crystal  space group  method  remark  result
cubic Ca1 O12 Pd3 Ti4  Im-3  r2SCAN meta-GGA  has imaginary modes  frequency of the most unstable phonon mode -95 cm⁻¹; phonon cutoff frequency 726 cm⁻¹
CaLaIrO6  P-31c  r2SCAN meta-GGA  has imaginary modes  frequency of the most unstable phonon mode -35 cm⁻¹
BaZn2F6  P-31m  r2SCAN meta-GGA  has imaginary modes  frequency of the most unstable phonon mode -29 cm⁻¹; phonon cutoff frequency 453 cm⁻¹; highest zone-centre LO frequency 453 cm⁻¹
hexagonal F1 S1 Y1  P6₃/mmc  r2SCAN meta-GGA  has imaginary modes  frequency of the most unstable phonon mode -114 cm⁻¹; phonon cutoff frequency 533 cm⁻¹
tetragonal As1 Co1 O3 Sc1 Sr2  P4/nmm  r2SCAN meta-GGA  has imaginary modes  frequency of the most unstable phonon mode -44 cm⁻¹; phonon cutoff frequency 734 cm⁻¹
orthorhombic Ag1 La1 Sr1 Te3  Cmcm  r²SCAN+rVV10  has imaginary modes  frequency of the most unstable phonon mode -15 cm⁻¹; phonon cutoff frequency 164 cm⁻¹; highest zone-centre LO frequency 164 cm⁻¹
monoclinic Mn1 O5 Sr1 Ta1  C2/c  r²SCAN+U  has imaginary modes  frequency of the most unstable phonon mode -25 cm⁻¹; phonon cutoff frequency 890 cm⁻¹
Co3FeSe4  Cm  r2SCAN meta-GGA  has imaginary modes  frequency of the most unstable phonon mode -11 cm⁻¹
trigonal Mn1 O8 Si2 Sr3  P-3m1  r²SCAN+U  has imaginary modes  frequency of the most unstable phonon mode -78 cm⁻¹; phonon cutoff frequency 1118 cm⁻¹; highest zone-centre LO frequency 1112 cm⁻¹
C14H10CoN8O2  C2/m  r²SCAN+rVV10  has imaginary modes  frequency of the most unstable phonon mode -47 cm⁻¹; phonon cutoff frequency 3255 cm⁻¹
Al2SnO5  Cmcm  r2SCAN meta-GGA  has imaginary modes  frequency of the most unstable phonon mode -29 cm⁻¹; phonon cutoff frequency 917 cm⁻¹; highest zone-centre LO frequency 917 cm⁻¹
Rb2PbSnCl6  P21/c  r²SCAN+rVV10  has imaginary modes  frequency of the most unstable phonon mode -23 cm⁻¹; phonon cutoff frequency 240 cm⁻¹
hexagonal F14 Mg3 Sr4  P-62m  r2SCAN meta-GGA  has imaginary modes  frequency of the most unstable phonon mode -88 cm⁻¹; phonon cutoff frequency 581 cm⁻¹; highest zone-centre LO frequency 580 cm⁻¹
trigonal ordered Ba₁.₅Ca₀.₅PN₃  P-3m1  r2SCAN meta-GGA  has imaginary modes  frequency of the most unstable phonon mode -64 cm⁻¹; phonon cutoff frequency 1154 cm⁻¹; highest zone-centre LO frequency 1147 cm⁻¹
cubic Ga5 Mg1 O8  F-43m  r2SCAN meta-GGA  has imaginary modes  frequency of the most unstable phonon mode -319 cm⁻¹
tetragonal Ge1 S1  P4/nmm  r²SCAN+rVV10  has imaginary modes  frequency of the most unstable phonon mode -138 cm⁻¹; phonon cutoff frequency 315 cm⁻¹; highest zone-centre LO frequency 309 cm⁻¹
tetragonal Cs3 F7 Ti1  P4/mbm  r2SCAN meta-GGA  has imaginary modes  frequency of the most unstable phonon mode -13 cm⁻¹; phonon cutoff frequency 642 cm⁻¹; highest zone-centre LO frequency 637 cm⁻¹
K3Mn2F7  I4/mmm  r²SCAN+U  has imaginary modes  frequency of the most unstable phonon mode -36 cm⁻¹; phonon cutoff frequency 510 cm⁻¹; highest zone-centre LO frequency 492 cm⁻¹
CsHSO4  P21/m  r2SCAN meta-GGA  has imaginary modes  frequency of the most unstable phonon mode -879 cm⁻¹; phonon cutoff frequency 1582 cm⁻¹; highest zone-centre LO frequency 1582 cm⁻¹
orthorhombic Nb1 O4 V1  Cmm2  r²SCAN+U  has imaginary modes  frequency of the most unstable phonon mode -56 cm⁻¹; phonon cutoff frequency 800 cm⁻¹; highest zone-centre LO frequency 800 cm⁻¹
cubic Ag2 F6 Mg1 Ni1  Fm-3m  r²SCAN+U  has imaginary modes  frequency of the most unstable phonon mode -123 cm⁻¹; phonon cutoff frequency 597 cm⁻¹; highest zone-centre LO frequency 582 cm⁻¹
trigonal La1 Mo1 O8 P2  P-3m1  r²SCAN+U  has imaginary modes  frequency of the most unstable phonon mode -67 cm⁻¹; phonon cutoff frequency 1199 cm⁻¹; highest zone-centre LO frequency 1164 cm⁻¹
hexagonal In2 O7 Zn4  P6₃/mmc  r2SCAN meta-GGA  has imaginary modes  frequency of the most unstable phonon mode -89 cm⁻¹; phonon cutoff frequency 783 cm⁻¹; highest zone-centre LO frequency 759 cm⁻¹
monoclinic La2 O6 Rh1 Sr1  P2₁/c  r2SCAN meta-GGA  has imaginary modes  frequency of the most unstable phonon mode -57 cm⁻¹
hexagonal Al3 C5 Hf3  P6₃/mmc  r2SCAN meta-GGA  has imaginary modes  frequency of the most unstable phonon mode -56 cm⁻¹; phonon cutoff frequency 871 cm⁻¹
orthorhombic Au1 In1 S3 Sn1  Cmcm  r2SCAN meta-GGA  has imaginary modes  frequency of the most unstable phonon mode -8 cm⁻¹; phonon cutoff frequency 350 cm⁻¹; highest zone-centre LO frequency 350 cm⁻¹
tetragonal Ca1 F6 Fe1 Sn1  P4₂nm  r²SCAN+U  has imaginary modes  frequency of the most unstable phonon mode -69 cm⁻¹; phonon cutoff frequency 506 cm⁻¹; highest zone-centre LO frequency 504 cm⁻¹
orthorhombic Se3 Sn1 Sr2  Immm  r²SCAN+rVV10  has imaginary modes  frequency of the most unstable phonon mode -77 cm⁻¹; phonon cutoff frequency 199 cm⁻¹; highest zone-centre LO frequency 199 cm⁻¹
trigonal Al1 La1 O6 W1  P312  r2SCAN meta-GGA  has imaginary modes  frequency of the most unstable phonon mode -26 cm⁻¹; phonon cutoff frequency 831 cm⁻¹
cubic Ag3 In1 Te4 Ti1  P-43m  r²SCAN+rVV10  has imaginary modes  frequency of the most unstable phonon mode -17 cm⁻¹; phonon cutoff frequency 271 cm⁻¹; highest zone-centre LO frequency 267 cm⁻¹
monoclinic F5 Mg1 V1  C2/c  r²SCAN+U  has imaginary modes  frequency of the most unstable phonon mode -73 cm⁻¹; phonon cutoff frequency 741 cm⁻¹; highest zone-centre LO frequency 741 cm⁻¹
CaFeTaO5  C2/c  r²SCAN+U  has imaginary modes  frequency of the most unstable phonon mode -23 cm⁻¹; phonon cutoff frequency 902 cm⁻¹